DFT results

Y2In [P63/mmc, no. 194], +2.4% uniaxial strain along [1-100], other dimensions held by HSE -> frequency of the lowest Γ-point optical mode (negative values denote imaginary frequencies) 67.14 cm⁻¹
Na2HgSiS2Se2 [C2, no. 5] by PET-OMAD-S+D3(BJ) (machine-learned potential) -> frequency of the lowest Γ-point optical mode (negative values denote imaginary frequencies) 54.49 cm⁻¹
Ag2ZnSiS2Te2 [Fmm2, no. 42] by r²SCAN -> frequency of the lowest Γ-point optical mode (negative values denote imaginary frequencies) 31.87 cm⁻¹
Sr3Ca3GeO8 [C2/m, no. 12], -1.5% biaxial strain in the (001) plane by r²SCAN -> frequency of the lowest Γ-point optical mode (negative values denote imaginary frequencies) 77.63 cm⁻¹, orientationally averaged electronic relative permittivity ε_r,∞ 3.406, zero-frequency electronic refractive index (directional average) 1.845
Ba2ZnIn3 [Cm] by PET-MAD-S 1.6 (machine-learned potential) -> frequency of the lowest Γ-point optical mode (negative values denote imaginary frequencies) 64.97 cm⁻¹
MgLaRh4 [F-43m, no. 216] by PET-OMAD-S (machine-learned potential) -> frequency of the lowest Γ-point optical mode (negative values denote imaginary frequencies) 27.61 cm⁻¹
In3As2Sb [Cmc21, no. 36] by r²SCAN -> frequency of the lowest Γ-point optical mode (negative values denote imaginary frequencies) 32.13 cm⁻¹, mean phonon thermal conductivity κ_ph at a temperature of 300 K 10.68 W/mK, average κ_L at room temperature (isotopically pure) 10.70 W/mK
Mg4Se3Te [Cm, no. 8], +1% uniaxial strain along [010], other dimensions held by GGA-PBEsol -> frequency of the lowest Γ-point optical mode (negative values denote imaginary frequencies) 46.32 cm⁻¹, orientationally averaged electronic relative permittivity ε_r,∞ 5.007, zero-frequency electronic refractive index (directional average) 2.238
LaFe2C2 [I4/mmm, no. 139], +4.5% biaxial strain in the (001) plane, other dimensions held by MACE-MPA-0 (machine-learned potential) -> frequency of the lowest Γ-point optical mode (negative values denote imaginary frequencies) 60.94 cm⁻¹
Pb2AlTaO6 [Fm-3m], -3% biaxial strain in the (001) plane by GGA-PBEsol -> frequency of the lowest Γ-point optical mode (negative values denote imaginary frequencies) -106.7 cm⁻¹
Ti2WCu [Fm-3m, no. 225] by PET-OMat-S (machine-learned potential) -> frequency of the lowest Γ-point optical mode (negative values denote imaginary frequencies) 162.5 cm⁻¹
1T-palladium diselenide, +2% uniaxial strain along [0001] by GGA-PBEsol -> frequency of the lowest Γ-point optical mode (negative values denote imaginary frequencies) 113.6 cm⁻¹
KHg2InSe4 [I222], +1.5% shear strain between [100] and [010] by r²SCAN -> frequency of the lowest Γ-point optical mode (negative values denote imaginary frequencies) 35.74 cm⁻¹, orientationally averaged electronic relative permittivity ε_r,∞ 5.796, zero-frequency electronic refractive index (directional average) 2.408
Sc4Nb3Se [Cmmm, no. 65] by HSE -> frequency of the lowest Γ-point optical mode (negative values denote imaginary frequencies) -81.71 cm⁻¹
BaMg2N2 [P-3m1, no. 164], at 6 GPa by r²SCAN -> frequency of the lowest Γ-point optical mode (negative values denote imaginary frequencies) 86.65 cm⁻¹, mean phonon thermal conductivity κ_ph at a temperature of 300 K 9.120 W/mK, lattice thermal conductivity κ_⊥ (normal to c) at room temperature 10.81 W/mK, lattice thermal conductivity parallel to c (300 K) 5.746 W/mK, average κ_L at room temperature (isotopically pure) 9.306 W/mK
InAl3Sb2As2 [R3m, no. 160] by vdW-DF2 -> frequency of the lowest Γ-point optical mode (negative values denote imaginary frequencies) 37.67 cm⁻¹
Ge3Si4 [R3m, no. 160] by r²SCAN -> frequency of the lowest Γ-point optical mode (negative values denote imaginary frequencies) 48.43 cm⁻¹, mean phonon thermal conductivity κ_ph at a temperature of 300 K 47.82 W/mK, lattice thermal conductivity κ_⊥ (normal to c) at room temperature 58.05 W/mK, lattice thermal conductivity parallel to c (300 K) 27.36 W/mK, average κ_L at room temperature (isotopically pure) 55.59 W/mK
Mg2Mn5STe6 [R3m, no. 160], on the lattice of Mg2Zn5STe6 by r²SCAN -> frequency of the lowest Γ-point optical mode (negative values denote imaginary frequencies) 14.64 cm⁻¹
NiIn2 [Fm-3m, no. 225], on the lattice of PdIn2 by r²SCAN -> frequency of the lowest Γ-point optical mode (negative values denote imaginary frequencies) 111.6 cm⁻¹
V4In3 [P6/mmm, no. 191] by r²SCAN (remark: not the ground state; doubtful) -> frequency of the lowest Γ-point optical mode (negative values denote imaginary frequencies) 28.51 cm⁻¹
beta-vanadium(V) oxide, -1.2% biaxial strain in the (001) plane by r2SCAN+D3(BJ) -> frequency of the lowest Γ-point optical mode (negative values denote imaginary frequencies) 101.0 cm⁻¹
Sr4ZnIn [P4/mmm] by r²SCAN -> frequency of the lowest Γ-point optical mode (negative values denote imaginary frequencies) 33.32 cm⁻¹
Cd7ZnS8 [P3m1, no. 156] by GGA-PBEsol -> frequency of the lowest Γ-point optical mode (negative values denote imaginary frequencies) 20.89 cm⁻¹, mean phonon thermal conductivity κ_ph at a temperature of 300 K 7.949 W/mK, lattice thermal conductivity κ_⊥ (normal to c) at room temperature 8.385 W/mK, lattice thermal conductivity parallel to c (300 K) 7.077 W/mK, average κ_L at room temperature (isotopically pure) 8.254 W/mK
ferroelectric lithium tantalate [R3c, no. 161], +1.5% uniaxial strain along [0001] by PET-OMat-S (machine-learned potential) -> frequency of the lowest Γ-point optical mode (negative values denote imaginary frequencies) 137.6 cm⁻¹, mean phonon thermal conductivity κ_ph at a temperature of 300 K 5.300 W/mK, lattice thermal conductivity κ_⊥ (normal to c) at room temperature 4.784 W/mK, lattice thermal conductivity parallel to c (300 K) 6.332 W/mK, average κ_L at room temperature (isotopically pure) 5.309 W/mK [measured: unstrained LiTaO3 (R3c): thermal conductivity 4.2 W/(m K) (single crystal)]
Ge2Sn4Se5Te [P3m1, no. 156], -1% biaxial strain in the (11-20) plane by r²SCAN -> frequency of the lowest Γ-point optical mode (negative values denote imaginary frequencies) 24.30 cm⁻¹
Ba3Lu2O6 [I4/mmm, no. 139] by GGA-PBEsol -> frequency of the lowest Γ-point optical mode (negative values denote imaginary frequencies) 50.49 cm⁻¹, orientationally averaged electronic relative permittivity ε_r,∞ 4.328, zero-frequency electronic refractive index (directional average) 2.080, optical birefringence (extraordinary minus ordinary) 0.065
Y3As2Bi [P-3m1, no. 164], +1.6% biaxial strain in the (0001) plane by HSE -> frequency of the lowest Γ-point optical mode (negative values denote imaginary frequencies) 81.98 cm⁻¹
Rb2Zn2OSe2 [C2/m], +2% uniaxial strain along [100] by r2SCAN+D3(BJ) -> frequency of the lowest Γ-point optical mode (negative values denote imaginary frequencies) 72.96 cm⁻¹, orientationally averaged electronic relative permittivity ε_r,∞ 4.399, zero-frequency electronic refractive index (directional average) 2.098
Ta3Nb4 [I4/mmm, no. 139], +0.75% biaxial strain in the (110) plane by GGA-PBEsol -> frequency of the lowest Γ-point optical mode (negative values denote imaginary frequencies) 36.69 cm⁻¹
MgCd2WN4 [I-42m] by PET-MAD-S 1.6 (machine-learned potential) -> frequency of the lowest Γ-point optical mode (negative values denote imaginary frequencies) 114.6 cm⁻¹, mean phonon thermal conductivity κ_ph at a temperature of 300 K 19.70 W/mK, lattice thermal conductivity κ_⊥ (normal to c) at room temperature 19.80 W/mK, lattice thermal conductivity parallel to c (300 K) 19.48 W/mK, average κ_L at room temperature (isotopically pure) 20.51 W/mK
MoAs2 (molybdenum diarsenide) [P63/mmc, no. 194], on the lattice of CrAs2 by MACE-MPA-0 (machine-learned potential) (remark: doubtful: it relaxed to a cell whose proportions differ from the given one's by over 8%) -> frequency of the lowest Γ-point optical mode (negative values denote imaginary frequencies) -35.07 cm⁻¹
MgAl2SnO6 [R3, no. 146], +1.5% biaxial strain in the (0001) plane by GGA-PBEsol -> frequency of the lowest Γ-point optical mode (negative values denote imaginary frequencies) 211.1 cm⁻¹, orientationally averaged electronic relative permittivity ε_r,∞ 3.776, zero-frequency electronic refractive index (directional average) 1.943, optical birefringence (extraordinary minus ordinary) -0.054